Simulation summary

When a surface W atom (bonded to 10 W, and to Ru of the adsorbate; 0.1 Å above the adsorbate-free surface's top heavy atom) beside intact adsorbed RuCp2 on bare W(110) slab (surface concentration Γ = 0.88 nm⁻²) is calculated with r2SCAN on r2SCAN+rVV10 geometries (remark: partly dissociated, with a bond stretched by over 18%), the Bader atomic charge q(W) in the electronic ground state is 0.06 e and the Bader charge on core-ionised W, counting the hole's positive charge is -0.53 e.